Simulation summary

[DFT-PBEsol] GeSi2N4 (P21/m), (010) surface, 4.4 Å film: surface energy per unit area = 2.72 J m-2
[DFT-PBE] RePtS₂Te₂ (Imm2), (110)-oriented surface, slab thickness = 5.1 Å (remark: doubtful: it includes the strain energy of another functional's geometry): surface energy per unit area = 0.35 J m-2
[WC] ordered Sr₀.₅Ca₀.₅Ni₂As₂ (C2/m), (010)-oriented surface, slab thickness = 4.1 Å (remark: doubtful: it includes the strain energy of another functional's geometry): surface energy per unit area = 1.10 J m-2
[r²SCAN+rVV10] InCu₂Sb (P6̄m2), (112̄0)-oriented surface, slab thickness = 6.3 Å: surface energy per unit area = 1.08 J m-2
[DFT-PBE] Si2CGe (P3m1), (11-20) surface, 6.8 Å film (remark: doubtful: it includes the strain energy of another functional's geometry): surface energy per unit area = 0.29 J m-2
[PET-OMat-S (machine-learned potential)] Co (Fm-3m), (001) surface, 8.7 Å film: surface energy per unit area = 2.61 J m-2 [experiment: Co (Fm-3m): mean surface energy = 2.282 J/m² (high temperature, near melting point)]
[PET-OMat-S (machine-learned potential)] C54-TiSi₂, (010)-oriented surface, slab thickness = 10.2 Å: surface energy per unit area = 1.86 J m-2
[DFT-r2SCAN] ZrWC₂ (P6̄m2), (112̄0)-oriented surface, slab thickness = 4.6 Å: surface energy per unit area = 3.28 J m-2